Calculated properties

The reaction O-H* + (O)2Zr(NMe2)2* → (O)3Zr(NMe2)* + HNMe2 (later ligand exchange; following O-H* + Zr(NMe2)4 → O-Zr(NMe2)3* + HNMe2 and then O-H* + O-Zr(NMe2)3* → (O)2Zr(NMe2)2* + HNMe2; the grafted Zr is bonded to two O and one OH of the surface) on hydroxylated α-Al2O3(0001), with 15.3 bridging OH per nm² (1.37 nm² cell) was studied in HSE06-D3(BJ)//r²SCAN+rVV10 (remark: not checked against measurements), where its reaction energy to the separated products equals 0.06 eV, its ΔE to the adsorbed products (before desorption) equals -0.91 eV and its gaseous product desorption energy equals 0.97 eV. Within CCSD(T)//ωB97X-D3(BJ), the gas-phase dissociative electron attachment e⁻ + Nb(NtBu)F → NbF⁻ + NtBu (remark: not checked against measurements; some of this molecule's thresholds have a large triples correction; a ground state's spin is unsure) is found to have a thermochemical threshold at 0 K of 4.60 eV. Within hybrid DFT (HSE06), F at an interstitial site complexed with a N substitutional on O in m-O2Zr (charge -1, spin 1/2, on the O site with 3 Zr at a mean 2.09 Å, about C1 symmetry, nucleus: F with 1 N at 2.16 Å, 3 Zr at 2.23 to 2.54 Å and 3 O at 2.36 to 2.47 Å, part of the defect, 2.16 Å from the atom with the most spin) (remark: this charge is never the stable one; in a test radical the isotropic part was over 25% off the all-electron value) is found to have a principal value of A(¹⁹F) with the smallest magnitude of 379 MHz, a middle-magnitude ¹⁹F HFC tensor principal component of 383 MHz, a principal fluorine-19 hyperfine coupling of greatest magnitude of 814 MHz and a core contribution to the ¹⁹F Fermi-contact hyperfine coupling of -94.3 MHz. the dissociation of adsorbed CH3CH2OH into adsorbed CH3CHOH and H on PF3-precovered Mo(110) (3.6 PF3 per nm²) (supercell area of 1.12 nm²) was studied in harmonic transition-state theory on optB88-vdW//rev-vdW-DF2 (remark: the same calculation in rev-vdW-DF2 missed its lab check on clean surfaces' barriers; any barrier to entering the layer is left out), where its log10 of the reactive sticking probability at 300 °C, assuming no blocking by the layer equals 0.0. thermal-mode ALD Ir on Ir(100) (precursor: Ir(CH2CHCH2)(CO)3, co-reactant: NH3) (doses: 10 Pa for 2 s then 100 Pa for 10 s, with 5 s purges) was studied in a mean-field microkinetic model on optB88-vdW//rev-vdW-DF2 (worse than guessing on published processes) (remark: this model missed its lab check; the precursor already loosens a ligand as it lands; the model has no sink for the precursor's carbon, so any that stays limits growth; no growth of Ir, with solid C favoured; that may be false, as this functional puts deposition too far uphill), where its net Ir growth per cycle at 100 °C equals 0.00 atoms/nm². a single F-for-O substitution in amorphous-phase InGaZnO4 (oxygen site, original nearest neighbors: Ga 1.83 Å, Zn 1.93 Å, Zn 1.96 Å) was studied in hybrid DFT (HSE06) (remark: a learned potential made the glass; not checked against measurements; one site in one model; one of its charges may have a lower form; the ion has left its site, so it's more like an interstitial near a neutral vacancy; includes a lasting rearrangement of the glass), where its (-/+) charge transition level below the CBM equals -1.01 eV. An O atom (bonded to 3 In and 1 Zn; 2.79 Å from the defect) at an O vacancy with one H 2.4 Å away (charge -1; as H on metal; the missing O was bonded to 1 In, 1 Ga and 2 Zn; the metals nearest to the vacant site are In at 1.7 Å, In at 1.9 Å, Ga at 2.5 Å, In at 2.5 Å and In at 3.4 Å) in amorphous In-Ga-Zn oxide (In:Ga:Zn = 3:2:1) was studied in HSE06 on r²SCAN geometries (remark: such values missed their lab check; a learned potential made the glass; it may ionize in a larger cell; metals trap two of the electrons, and in HSE06 such forms are almost never as stable as charge +1), where its electric quadrupole coupling constant C_Q of the O-17 nucleus equals -2.20 MHz. one F atom on a suspended h-BN monolayer with a V_B whose 3 rim atoms are O-substituted (in the landing configuration) was studied in RPBE-D3(0) on r²SCAN+rVV10 geometries, where its net magnetic moment equals 1 Bohr magnetons. Within r²SCAN on r²SCAN+rVV10 geometries, P3̅m1 HfS2 with Re at 6.2×10²⁰ cm⁻³ on 4.17% of Hf sites (non-SOC calculation, bulk layered phase, ordered array of charge-neutral dopants, undoped lattice constants from r2SCAN+rVV10) (remark: not checked against measurements) is found to have a net magnetic moment per dopant of 3 Bohr magnetons, a local magnetization on Re of 2.12 Bohr magnetons and a magnetic moment on the atoms neighboring Re of 0.23 Bohr magnetons. Migration of the Sn interstitial in zinc-blende AsB (path: the lowest for long-range travel, charge 0) was studied in DFT-PBEsol (remark: not checked against measurements), where its Em equals 2.17 eV, its volume of migration, defined as +∂Em/∂p equals -6.9 Å^3, its strain derivative of the migration barrier for biaxial strain in the (001) plane (tensile positive), minimum over orientations equals 60 meV/%, its strain derivative of the migration barrier for biaxial strain in the (001) plane (tensile positive), maximum over orientations equals 149 meV/%, its minimum strain derivative of the migration barrier over orientations, uniaxial stress along [110] (tensile strain positive) equals 22 meV/% and its max. dE_m/dε over orientations (uniaxial stress ∥ [110], tensile ε > 0) equals 101 meV/%. a free-standing (111) film of 6 cation layers cut from monoclinic (P21/c) HfO2 (bare, doped with 2 Al for Hf and 1 O vacancy per 49 Å² cell, dopants in the outermost cation layer) was studied in PBEsol on r²SCAN+rVV10 geometries (remark: not checked against measurements), where its solution energy relative to corundum and monoclinic HfO2 equals 0.648 eV per Al and its change in E_vac(dopant side) − E_vac(far side) due to doping equals 0.23 eV. The reaction O(g) → O(surface) on Ge(111):Cl (1 ML Cl on the top Ge atoms) after adsorption of 21.7 O per nm² (1.25 nm² supercell) was studied in rev-vdW-DF2//r²SCAN+rVV10 (remark: r2SCAN+rVV10 missed its lab check on metals; a rebuilt layer, which a real surface needn't reach), where its mean ΔE_rxn from zero up to this coverage equals -5.45 eV.